Relaxed structures from a DFT study of W substituting for Ni at the (011) twin boundary in MnP-type NiSi

They can include metastable forms and reference structures, such as a clean host or a free molecule. Learned potentials proposed many of the starting structures, and made any amorphous part.

A periodic cell (Ni79Si80W), relaxed in r2SCAN with the first 24 atoms held:
160
Lattice="5.111 6.4961 0 -5.111 6.4961 0 0 0 28.746" pbc="T T T"
Ni 1.278 2.086 0
Ni -1.278 2.733 0
Ni -1.278 5.334 0
Ni 3.833 5.334 0
Ni -3.833 5.981 0
Ni 1.278 5.981 0
Ni 1.278 8.582 0
Ni -1.278 9.229 0
Si -0.401 0.762 0.951
Si 0.401 4.01 0.951
Si -0.401 7.258 0.951
Si 0.401 10.507 0.951
Si -2.846 5.54 1.96
Si 2.265 5.54 1.96
Si -2.265 8.788 1.96
Si 2.846 8.788 1.96
Si -0.291 2.292 26.787
Si 0.291 5.54 26.787
Si -0.291 8.788 26.787
Si 0.291 12.036 26.787
Si -2.956 4.011 27.796
Si 2.155 4.01 27.796
Si -2.155 7.258 27.796
Si 2.956 7.258 27.796
Ni -1.219 4.212 2.684
Ni -3.893 7.46 2.684
Ni 1.217 7.462 2.681
Ni -1.217 10.709 2.681
Ni 1.317 3.666 3.069
Ni -1.317 6.91 3.064
Ni 3.795 6.91 3.07
Ni 1.314 10.159 3.065
Si -0.346 2.345 3.837
Si 0.345 5.594 3.834
Si -0.348 8.84 3.836
Si 0.346 12.087 3.841
Si -2.193 3.99 4.784
Si 2.932 3.99 4.785
Si -2.923 7.238 4.785
Si 2.183 7.239 4.787
Ni 1.246 2.696 5.579
Ni -1.241 5.939 5.577
Ni 3.867 5.937 5.58
Ni 1.233 9.189 5.578
Ni -1.318 2.105 5.913
Ni -3.794 5.352 5.924
Ni 1.315 5.354 5.909
Ni -1.316 8.603 5.918
Si 0.364 0.808 6.678
Si -0.37 4.054 6.681
Si 0.358 7.3 6.698
Si -0.37 10.55 6.717
Si 2.192 8.927 7.647
Si -2.183 5.683 7.666
Si 2.917 5.684 7.66
Si -2.9 8.933 7.659
Ni 1.228 4.369 8.401
Ni 3.877 7.637 8.413
Ni 1.245 10.871 8.429
Ni -1.239 7.633 8.452
Ni -1.311 3.786 8.76
Ni -3.793 7.038 8.751
Ni 1.322 7.044 8.772
Ni -1.307 10.322 8.824
Si 0.366 2.476 9.569
Si -0.362 5.731 9.573
Si 0.378 8.984 9.559
Si -0.344 12.271 9.583
Si -2.882 4.106 10.501
Si 2.129 4.084 10.473
Si 2.936 7.329 10.518
Si -2.229 7.35 10.522
Ni -1.226 2.819 11.277
Ni -3.817 6.008 11.345
Ni 1.156 6.033 11.326
Ni -1.235 9.235 11.259
Ni 1.385 8.672 11.615
Ni 1.343 2.278 11.693
Ni -1.349 5.495 11.684
W 3.734 5.376 11.823
Si -0.265 0.966 12.39
Si 0.249 4.163 12.449
Si -0.315 7.437 12.396
Si 0.454 10.542 12.429
Si -2.126 9.047 13.405
Si 2.94 8.994 13.413
Si -2.931 5.723 13.472
Si 2.047 5.766 13.539
Ni 3.83 6.996 14.326
Ni 1.255 3.757 14.409
Ni -1.28 4.401 14.442
Ni -1.28 7.045 14.378
Ni -3.812 7.673 14.374
Ni 1.266 7.684 14.456
Ni 1.301 10.252 14.457
Ni -1.309 10.913 14.51
Si -0.407 2.446 15.326
Si 0.402 12.247 15.345
Si 0.36 5.744 15.373
Si -0.419 8.985 15.36
Si -2.266 7.438 16.349
Si 2.863 7.428 16.322
Si -2.844 4.203 16.397
Si 2.254 4.192 16.368
Ni 1.216 2.271 17.081
Ni -1.218 5.514 17.115
Ni 3.894 5.508 17.09
Ni 1.226 8.765 17.065
Ni -1.309 2.808 17.457
Ni -3.794 6.077 17.475
Ni 1.32 6.074 17.464
Ni -1.319 9.313 17.481
Si -0.35 0.886 18.233
Si 0.352 4.136 18.237
Si -0.341 7.391 18.239
Si 0.351 10.631 18.239
Si -2.19 5.747 19.199
Si 2.921 5.738 19.184
Si -2.93 8.99 19.185
Si 2.186 8.988 19.172
Ni -1.243 3.792 19.978
Ni -3.874 7.041 19.983
Ni 1.242 7.041 19.979
Ni -1.242 10.288 19.982
Ni 1.315 4.378 20.321
Ni -1.317 7.633 20.315
Ni 3.791 7.628 20.309
Ni 1.316 10.873 20.319
Si 0.361 2.429 21.091
Si -0.363 5.684 21.091
Si 0.366 8.926 21.089
Si -0.367 12.176 21.089
Si -2.192 4.053 22.057
Si 2.919 4.052 22.059
Si -2.918 7.301 22.058
Si 2.193 7.299 22.056
Ni -1.239 2.106 22.827
Ni -3.873 5.353 22.83
Ni 1.238 5.353 22.832
Ni -1.238 8.601 22.829
Ni 1.313 2.691 23.168
Ni -1.315 5.938 23.169
Ni 3.796 5.939 23.168
Ni 1.314 9.187 23.167
Si 0.367 0.742 23.963
Si -0.37 3.989 23.964
Si 0.368 7.238 23.963
Si -0.37 10.485 23.964
Si -2.902 5.592 24.911
Si 2.21 5.592 24.912
Si -2.209 8.84 24.909
Si 2.902 8.84 24.909
Ni 1.24 3.663 25.678
Ni -1.24 6.911 25.679
Ni 3.872 6.911 25.68
Ni 1.239 10.159 25.678
Ni -1.337 4.211 26.065
Ni -3.774 7.46 26.064
Ni 1.338 7.46 26.065
Ni -1.337 10.708 26.066

A periodic cell (Ni79Si80W), relaxed in r2SCAN with the first 24 atoms held:
160
Lattice="5.111 6.4961 0 -5.111 6.4961 0 0 0 28.746" pbc="T T T"
Ni 1.278 2.086 0
Ni -1.278 2.733 0
Ni -1.278 5.334 0
Ni 3.833 5.334 0
Ni -3.833 5.981 0
Ni 1.278 5.981 0
Ni 1.278 8.582 0
Ni -1.278 9.229 0
Si -0.401 0.762 0.951
Si 0.401 4.01 0.951
Si -0.401 7.258 0.951
Si 0.401 10.507 0.951
Si -2.846 5.54 1.96
Si 2.265 5.54 1.96
Si -2.265 8.788 1.96
Si 2.846 8.788 1.96
Si -0.291 2.292 26.787
Si 0.291 5.54 26.787
Si -0.291 8.788 26.787
Si 0.291 12.036 26.787
Si -2.956 4.011 27.796
Si 2.155 4.01 27.796
Si -2.155 7.258 27.796
Si 2.956 7.258 27.796
Ni -1.214 4.213 2.679
Ni -3.893 7.458 2.673
Ni 1.22 7.457 2.685
Ni -1.219 10.711 2.681
Ni 1.319 3.663 3.063
Ni -1.312 6.908 3.068
Ni 3.795 6.911 3.069
Ni 1.317 10.16 3.063
Si -0.341 2.343 3.832
Si 0.352 5.588 3.849
Si -0.352 8.844 3.83
Si 0.343 12.086 3.832
Si -2.174 3.983 4.777
Si 2.922 3.996 4.786
Si -2.923 7.229 4.774
Si 2.197 7.237 4.788
Ni 1.241 9.196 5.548
Ni 1.246 2.687 5.571
Ni -1.243 5.927 5.582
Ni 3.875 5.931 5.597
Ni -1.301 2.109 5.914
Ni -3.796 5.335 5.902
Ni 1.322 5.353 5.937
Ni -1.333 8.604 5.908
Si 0.395 0.803 6.667
Si -0.327 4.04 6.72
Si 0.352 7.315 6.651
Si -0.357 10.525 6.703
Si -2.215 5.643 7.644
Si 2.181 8.892 7.625
Si 2.937 5.644 7.683
Si -2.933 8.957 7.674
Ni -1.264 7.608 8.413
Ni 3.911 7.609 8.371
Ni 1.241 10.824 8.443
Ni 1.248 4.399 8.551
Ni 1.31 7.039 8.671
Ni -1.338 3.724 8.752
Ni -3.786 7.03 8.751
Ni -1.285 10.235 8.793
Si -0.477 5.7 9.466
Si -0.338 12.214 9.533
Si 0.366 2.458 9.608
Si 0.388 8.908 9.637
Si 3.002 7.481 10.449
Si -2.921 4.121 10.546
Si -2.236 7.394 10.516
Si 2.231 4.061 10.595
W 1.179 6.171 11.196
Ni -1.212 2.847 11.324
Ni -3.889 6.075 11.304
Ni -1.237 9.287 11.334
Ni 3.82 5.558 11.61
Ni 1.348 2.233 11.748
Ni -1.42 5.523 11.654
Ni 1.32 8.838 11.773
Si -0.296 0.942 12.446
Si 0.291 4.202 12.436
Si 0.253 10.72 12.443
Si -0.388 7.48 12.506
Si 2.198 5.65 13.434
Si -2.945 5.715 13.434
Si 2.971 8.964 13.431
Si -2.168 8.968 13.479
Ni 1.268 7.596 14.255
Ni 1.257 3.711 14.431
Ni -1.286 4.376 14.432
Ni 3.829 6.986 14.411
Ni -3.845 7.63 14.409
Ni 1.273 10.226 14.369
Ni -1.307 6.983 14.46
Ni -1.29 10.867 14.477
Si 0.402 5.721 15.342
Si 0.403 12.196 15.333
Si -0.427 2.444 15.362
Si -0.363 8.928 15.36
Si -2.859 4.175 16.345
Si 2.802 7.424 16.338
Si 2.255 4.195 16.377
Si -2.274 7.45 16.389
Ni 1.201 2.28 17.074
Ni -1.233 5.518 17.081
Ni 3.892 5.516 17.081
Ni 1.216 8.764 17.132
Ni -1.335 2.814 17.471
Ni -3.804 6.061 17.458
Ni 1.306 6.06 17.477
Ni -1.314 9.319 17.476
Si -0.354 0.887 18.231
Si 0.325 4.138 18.24
Si -0.356 7.381 18.242
Si 0.343 10.64 18.248
Si -2.197 5.743 19.18
Si 2.921 5.743 19.183
Si -2.933 8.994 19.18
Si 2.181 8.997 19.209
Ni -1.246 3.797 19.989
Ni -3.877 7.043 19.982
Ni 1.236 7.04 19.985
Ni -1.249 10.292 19.985
Ni 1.309 4.381 20.319
Ni -1.326 7.63 20.318
Ni 3.791 7.63 20.315
Ni 1.312 10.884 20.327
Si 0.359 2.433 21.09
Si -0.37 5.684 21.092
Si 0.356 8.931 21.094
Si -0.372 12.179 21.091
Si -2.197 4.056 22.065
Si 2.915 4.057 22.061
Si -2.922 7.303 22.06
Si 2.19 7.304 22.059
Ni -1.241 2.108 22.832
Ni -3.878 5.358 22.832
Ni 1.234 5.357 22.832
Ni -1.243 8.604 22.832
Ni 1.311 2.696 23.167
Ni -1.318 5.943 23.171
Ni 3.793 5.943 23.169
Ni 1.31 9.189 23.172
Si 0.366 0.746 23.965
Si -0.372 3.993 23.965
Si 0.366 7.241 23.966
Si -0.372 10.489 23.965
Si -2.904 5.592 24.911
Si 2.208 5.593 24.912
Si -2.212 8.841 24.911
Si 2.9 8.841 24.912
Ni 1.238 3.665 25.68
Ni -1.241 6.912 25.681
Ni 3.871 6.912 25.681
Ni 1.238 10.16 25.681
Ni -1.338 4.212 26.067
Ni -3.774 7.46 26.067
Ni 1.337 7.46 26.067
Ni -1.339 10.708 26.067

A periodic cell (Ni79Si80W), relaxed in r2SCAN with the first 24 atoms held:
160
Lattice="5.111 6.4961 0 -5.111 6.4961 0 0 0 28.746" pbc="T T T"
Ni 1.278 2.086 0
Ni -1.278 2.733 0
Ni -1.278 5.334 0
Ni 3.833 5.334 0
Ni -3.833 5.981 0
Ni 1.278 5.981 0
Ni 1.278 8.582 0
Ni -1.278 9.229 0
Si -0.401 0.762 0.951
Si 0.401 4.01 0.951
Si -0.401 7.258 0.951
Si 0.401 10.507 0.951
Si -2.846 5.54 1.96
Si 2.265 5.54 1.96
Si -2.265 8.788 1.96
Si 2.846 8.788 1.96
Si -0.291 2.292 26.787
Si 0.291 5.54 26.787
Si -0.291 8.788 26.787
Si 0.291 12.036 26.787
Si -2.956 4.011 27.796
Si 2.155 4.01 27.796
Si -2.155 7.258 27.796
Si 2.956 7.258 27.796
Ni -1.219 4.211 2.677
Ni -3.894 7.459 2.678
Ni 1.216 7.46 2.678
Ni -1.22 10.708 2.683
Ni 1.314 3.664 3.064
Ni -1.319 6.912 3.067
Ni 3.793 6.911 3.066
Ni 1.313 10.159 3.065
Si -0.349 2.344 3.833
Si 0.342 5.592 3.834
Si -0.35 8.839 3.837
Si 0.345 12.088 3.836
Si -2.192 3.993 4.779
Si 2.918 3.989 4.782
Si -2.927 7.239 4.782
Si 2.18 7.237 4.779
Ni 1.234 2.692 5.575
Ni -1.245 5.941 5.579
Ni 3.861 5.938 5.572
Ni 1.236 9.186 5.573
Ni -1.326 2.105 5.91
Ni -3.798 5.355 5.917
Ni 1.309 5.353 5.914
Ni -1.325 8.603 5.92
Si 0.35 0.803 6.677
Si -0.369 4.05 6.68
Si 0.355 7.302 6.688
Si -0.364 10.549 6.682
Si -2.19 5.672 7.657
Si 2.905 5.668 7.65
Si -2.941 8.916 7.658
Si 2.186 8.924 7.651
Ni 1.22 4.369 8.43
Ni -1.255 7.62 8.428
Ni 3.863 7.615 8.422
Ni 1.237 10.878 8.428
Ni -3.815 7.026 8.75
Ni -1.332 10.272 8.742
Ni -1.317 3.776 8.752
Ni 1.304 7.03 8.761
Si 0.365 8.99 9.527
Si -0.394 12.218 9.54
Si 0.351 2.474 9.578
Si -0.385 5.732 9.574
Si -2.886 4.114 10.504
Si 2.183 4.106 10.498
Si -2.25 7.361 10.507
Si 2.905 7.356 10.511
Ni -3.916 6.009 11.243
Ni -1.254 9.303 11.226
Ni -1.247 2.784 11.305
Ni 1.243 6.03 11.273
Ni 3.764 5.472 11.637
Ni 1.346 8.743 11.604
Ni 1.316 2.256 11.684
Ni -1.356 5.508 11.668
Si -0.278 7.452 12.322
Si -0.308 0.89 12.396
Si 0.254 4.176 12.442
Si 0.241 10.602 12.417
Si -3.055 5.534 13.336
Si 2.16 5.643 13.398
Si 2.923 8.847 13.428
Si -2.131 8.888 13.39
Ni -3.901 7.513 14.281
Ni 1.313 3.639 14.356
Ni -1.279 4.204 14.368
W -1.28 6.778 14.374
Ni 3.832 6.903 14.375
Ni 1.24 10.136 14.392
Ni -1.279 10.826 14.373
Ni 1.342 7.513 14.465
Si -0.373 2.353 15.318
Si 0.394 12.14 15.35
Si 0.495 5.533 15.411
Si -0.427 8.889 15.357
Si 2.313 4.108 16.329
Si -2.808 4.179 16.303
Si 2.861 7.389 16.353
Si -2.28 7.455 16.427
Ni 1.207 2.25 17.141
Ni -1.201 5.511 17.082
Ni 3.9 5.475 17.109
Ni 1.236 8.756 17.062
Ni -1.311 2.786 17.442
Ni -3.8 6.032 17.473
Ni 1.357 6.011 17.504
Ni -1.303 9.306 17.521
Si -0.351 0.862 18.236
Si 0.328 4.116 18.242
Si -0.307 7.364 18.241
Si 0.37 10.605 18.248
Si -2.172 5.734 19.174
Si 2.948 5.725 19.206
Si -2.922 8.991 19.219
Si 2.202 8.972 19.168
Ni -1.24 3.778 19.995
Ni -3.862 7.032 19.986
Ni 1.258 7.028 19.997
Ni -1.225 10.274 20.005
Ni 1.316 4.384 20.318
Ni -1.303 7.622 20.319
Ni 3.801 7.617 20.325
Ni 1.334 10.867 20.316
Si 0.368 2.43 21.096
Si -0.367 5.673 21.09
Si 0.384 8.918 21.089
Si -0.351 12.166 21.097
Si -2.187 4.052 22.067
Si 2.918 4.055 22.065
Si -2.912 7.303 22.059
Si 2.204 7.301 22.07
Ni -1.23 2.107 22.837
Ni -3.866 5.355 22.834
Ni 1.241 5.357 22.83
Ni -1.231 8.605 22.827
Ni 1.318 2.691 23.174
Ni -1.311 5.943 23.168
Ni 3.804 5.94 23.174
Ni 1.321 9.189 23.172
Si 0.375 0.743 23.968
Si -0.364 3.994 23.967
Si 0.371 7.241 23.965
Si -0.363 10.486 23.965
Si -2.898 5.592 24.914
Si 2.21 5.592 24.911
Si -2.206 8.84 24.91
Si 2.904 8.841 24.914
Ni 1.242 3.663 25.682
Ni -1.237 6.912 25.68
Ni 3.873 6.911 25.681
Ni 1.241 10.16 25.683
Ni -1.336 4.212 26.069
Ni -3.771 7.46 26.07
Ni 1.338 7.459 26.068
Ni -1.336 10.708 26.064

A periodic cell (Ni79Si80W), relaxed in r2SCAN with the first 24 atoms held:
160
Lattice="5.111 6.4961 0 -5.111 6.4961 0 0 0 28.746" pbc="T T T"
Ni 1.278 2.086 0
Ni -1.278 2.733 0
Ni -1.278 5.334 0
Ni 3.833 5.334 0
Ni -3.833 5.981 0
Ni 1.278 5.981 0
Ni 1.278 8.582 0
Ni -1.278 9.229 0
Si -0.401 0.762 0.951
Si 0.401 4.01 0.951
Si -0.401 7.258 0.951
Si 0.401 10.507 0.951
Si -2.846 5.54 1.96
Si 2.265 5.54 1.96
Si -2.265 8.788 1.96
Si 2.846 8.788 1.96
Si -0.291 2.292 26.787
Si 0.291 5.54 26.787
Si -0.291 8.788 26.787
Si 0.291 12.036 26.787
Si -2.956 4.011 27.796
Si 2.155 4.01 27.796
Si -2.155 7.258 27.796
Si 2.956 7.258 27.796
Ni -1.216 4.212 2.682
Ni -3.892 7.46 2.682
Ni 1.219 7.46 2.687
Ni -1.218 10.707 2.683
Ni 1.318 3.664 3.068
Ni -1.315 6.911 3.068
Ni 3.797 6.911 3.068
Ni 1.317 10.159 3.068
Si -0.344 2.343 3.838
Si 0.348 5.592 3.839
Si -0.347 8.84 3.839
Si 0.348 12.089 3.836
Si -2.181 3.99 4.784
Si 2.928 3.991 4.787
Si -2.92 7.239 4.784
Si 2.191 7.236 4.787
Ni 1.245 2.691 5.581
Ni -1.238 5.939 5.582
Ni 3.876 5.94 5.583
Ni 1.246 9.186 5.577
Ni -1.311 2.105 5.919
Ni -3.788 5.352 5.914
Ni 1.322 5.353 5.921
Ni -1.313 8.603 5.922
Si 0.373 0.804 6.694
Si -0.358 4.052 6.695
Si 0.366 7.301 6.692
Si -0.356 10.549 6.691
Si -2.188 5.686 7.661
Si 2.927 5.68 7.661
Si -2.915 8.932 7.662
Si 2.202 8.928 7.655
Ni 1.244 4.383 8.434
Ni -1.235 7.629 8.443
Ni 3.883 7.625 8.432
Ni 1.247 10.88 8.428
Ni -1.311 3.795 8.773
Ni -3.789 7.046 8.777
Ni 1.322 7.042 8.765
Ni -1.305 10.292 8.769
Si 0.388 8.998 9.546
Si 0.369 2.495 9.567
Si -0.361 5.739 9.566
Si -0.34 12.235 9.579
Si 2.208 4.116 10.514
Si -2.903 4.16 10.521
Si -2.199 7.374 10.526
Si 2.919 7.376 10.51
Ni -1.211 9.31 11.249
Ni -1.248 2.819 11.29
Ni 1.252 6.063 11.262
Ni -3.861 6.08 11.36
Ni 1.347 8.761 11.632
Ni 1.334 2.257 11.653
Ni -1.324 5.5 11.667
Ni 3.781 5.5 11.652
Si -0.344 0.949 12.399
Si 0.303 4.18 12.404
Si -0.258 7.424 12.386
Si 0.29 10.661 12.41
Si -2.107 9.036 13.341
Si -2.92 5.633 13.444
Si 2.154 5.745 13.394
Si 2.95 8.977 13.414
Ni 1.277 3.862 14.374
Ni -1.274 4.398 14.387
Ni -1.211 7.029 14.356
Ni 3.766 7.029 14.392
Ni 1.277 7.649 14.372
W -3.833 7.683 14.376
Ni 1.278 10.194 14.374
Ni -1.282 10.894 14.356
Si -0.394 8.978 15.332
Si 0.363 12.128 15.302
Si -0.451 2.541 15.406
Si 0.401 5.746 15.353
Si -2.845 4.167 16.336
Si 2.252 4.182 16.342
Si -2.21 7.45 16.349
Si 2.812 7.426 16.36
Ni 1.22 2.261 17.094
Ni -1.226 5.503 17.095
Ni 3.878 5.503 17.079
Ni 1.208 8.764 17.114
Ni -3.806 6.084 17.383
Ni -1.346 2.816 17.498
Ni 1.302 6.065 17.484
Ni -1.307 9.318 17.457
Si -0.357 0.881 18.22
Si 0.347 4.119 18.233
Si -0.364 7.379 18.237
Si 0.348 10.66 18.224
Si -2.217 5.741 19.168
Si 2.916 5.742 19.181
Si -2.925 8.993 19.179
Si 2.166 9 19.201
Ni -1.251 3.798 19.978
Ni -3.878 7.049 19.969
Ni 1.233 7.044 19.982
Ni -1.244 10.293 19.974
Ni 1.311 4.386 20.312
Ni -1.327 7.627 20.315
Ni 3.79 7.632 20.304
Ni 1.308 10.883 20.319
Si 0.359 2.438 21.084
Si -0.372 5.682 21.085
Si 0.353 8.931 21.091
Si -0.368 12.185 21.086
Si -2.2 4.055 22.056
Si 2.913 4.054 22.051
Si -2.929 7.301 22.052
Si 2.189 7.302 22.055
Ni -1.243 2.109 22.824
Ni -3.879 5.353 22.833
Ni 1.234 5.355 22.826
Ni -1.245 8.602 22.828
Ni 1.31 2.692 23.166
Ni -1.321 5.942 23.164
Ni 3.793 5.94 23.165
Ni 1.309 9.188 23.17
Si 0.364 0.744 23.963
Si -0.373 3.992 23.96
Si 0.364 7.237 23.96
Si -0.375 10.487 23.963
Si -2.904 5.592 24.911
Si 2.207 5.592 24.908
Si -2.212 8.84 24.909
Si 2.902 8.841 24.908
Ni 1.238 3.663 25.679
Ni -1.241 6.911 25.679
Ni 3.87 6.911 25.679
Ni 1.238 10.159 25.678
Ni -1.338 4.212 26.064
Ni -3.774 7.461 26.065
Ni 1.336 7.46 26.061
Ni -1.339 10.708 26.065

A slab (Ni79Si80W), relaxed in r2SCAN with the first 24 atoms held:
160
Lattice="5.111 6.4961 0 -5.111 6.4961 0 0 0 40.47" pbc="T T F"
Si -0.293 2.347 19.711
Si 0.298 5.595 19.711
Si -0.293 8.843 19.711
Si 0.298 12.091 19.711
Si -2.95 4.055 20.719
Si 2.161 4.055 20.719
Si -2.156 7.303 20.719
Si 2.955 7.303 20.719
Ni 1.278 2.13 21.662
Ni -1.276 2.772 21.68
Ni -1.273 5.379 21.662
Ni 3.838 5.378 21.662
Ni -3.829 6.02 21.68
Ni 1.282 6.02 21.68
Ni 1.278 8.627 21.662
Ni -1.276 9.268 21.68
Si -0.399 0.802 22.62
Si 0.404 4.05 22.62
Si -0.399 7.298 22.62
Si 0.404 10.546 22.62
Si -2.842 5.568 23.636
Si 2.269 5.568 23.636
Si -2.263 8.816 23.636
Si 2.848 8.816 23.636
Si -2.957 5.701 6.498
Si 2.154 5.701 6.499
Si 2.96 8.95 6.5
Si -2.151 8.95 6.5
Ni 1.283 3.755 7.282
Ni -1.279 7.003 7.282
Ni 3.832 7.003 7.282
Ni 1.283 10.251 7.282
Ni -1.344 4.392 7.51
Ni -3.764 7.639 7.509
Ni 1.347 7.639 7.51
Ni -1.343 10.888 7.51
Si -0.347 2.454 8.208
Si 0.351 5.702 8.208
Si -0.347 8.95 8.208
Si 0.351 12.198 8.208
Si -2.886 4.216 9.258
Si 2.225 4.217 9.258
Si -2.222 7.464 9.258
Si 2.89 7.465 9.258
Ni 1.233 2.283 10.024
Ni -1.229 5.531 10.024
Ni 3.882 5.531 10.024
Ni 1.233 8.779 10.024
Ni -1.305 2.858 10.341
Ni -3.802 6.106 10.342
Ni 1.309 6.106 10.342
Ni -1.306 9.354 10.341
Si -0.355 0.921 11.127
Si 0.359 4.169 11.127
Si -0.356 7.417 11.127
Si 0.359 10.665 11.126
Si -2.197 5.811 12.091
Si 2.913 5.811 12.091
Si -2.909 9.058 12.09
Si 2.202 9.058 12.09
Ni -1.237 3.867 12.879
Ni -3.87 7.115 12.879
Ni 1.241 7.115 12.879
Ni -1.237 10.363 12.879
Ni 1.318 4.452 13.206
Ni -1.314 7.7 13.206
Ni 3.797 7.7 13.206
Ni 1.318 10.948 13.206
Si 0.365 2.507 13.996
Si -0.36 5.755 13.996
Si 0.365 9.004 13.996
Si -0.36 12.252 13.996
Si -2.195 4.116 14.96
Si 2.917 4.116 14.96
Si -2.912 7.364 14.96
Si 2.199 7.364 14.96
Ni -1.237 2.171 15.736
Ni -3.87 5.419 15.736
Ni 1.241 5.419 15.736
Ni -1.237 8.667 15.736
Ni 1.317 2.751 16.083
Ni -1.312 5.999 16.083
Ni 3.799 5.999 16.083
Ni 1.317 9.247 16.084
Si 0.368 0.804 16.875
Si -0.364 4.052 16.875
Si 0.368 7.3 16.875
Si -0.364 10.548 16.875
Si -2.903 5.648 17.824
Si 2.207 5.648 17.824
Si -2.203 8.896 17.823
Si 2.908 8.896 17.824
Ni 1.242 3.717 18.6
Ni -1.238 6.965 18.6
Ni 3.873 6.965 18.6
Ni 1.243 10.213 18.6
Ni -1.333 4.27 18.976
Ni -3.773 7.519 18.977
Ni 1.339 7.519 18.977
Ni -1.334 10.767 18.976
Ni -1.214 4.237 24.354
Ni -3.889 7.488 24.358
Ni 1.22 7.488 24.358
Ni -1.215 10.733 24.357
Ni 1.318 3.694 24.747
Ni -1.315 6.941 24.744
Ni 3.8 6.938 24.742
Ni 1.319 10.186 24.743
Si -0.337 2.369 25.517
Si 0.34 5.621 25.515
Si -0.341 8.866 25.518
Si 0.35 12.115 25.512
Si -2.182 4.012 26.461
Si 2.929 4.008 26.468
Si -2.921 7.265 26.47
Si 2.189 7.253 26.463
Ni 1.241 2.712 27.279
Ni -1.244 5.962 27.272
Ni 3.878 5.958 27.252
Ni 1.25 9.202 27.258
Ni -1.312 2.118 27.59
Ni -3.784 5.373 27.592
Ni 1.317 5.372 27.584
Ni -1.312 8.622 27.601
Si 0.356 0.811 28.383
Si -0.377 4.076 28.367
Si 0.36 7.315 28.39
Si -0.34 10.566 28.362
Si 2.94 5.666 29.335
Si 2.215 8.925 29.338
Si -2.213 5.687 29.368
Si -2.924 8.884 29.352
Ni 1.249 4.351 30.051
Ni -1.247 7.619 30.146
Ni 3.875 7.593 30.127
Ni 1.237 10.857 30.148
Ni -1.321 3.789 30.432
Ni 1.355 7.04 30.432
Ni -1.306 10.262 30.395
Ni -3.83 7.011 30.463
Si 0.313 2.462 31.244
Si -0.326 5.719 31.183
Si 0.378 8.967 31.201
Si -0.36 12.165 31.373
Si 2.19 3.959 32.126
Si -2.879 4.01 32.301
Si -2.236 7.215 32.281
Si 3.011 7.321 32.28
Ni -1.203 9.154 32.848
Ni 1.244 5.983 32.86
Ni -1.138 2.78 33.023
Ni -3.877 5.911 33.065
Ni 1.314 2.116 33.228
Ni -1.233 5.317 33.195
Ni 1.332 8.541 33.186
W 3.683 5.303 33.593
Si -0.364 7.267 33.895
Si 0.545 4.121 34.001
Si -0.335 0.865 34.098
Si 0.456 10.399 34.06
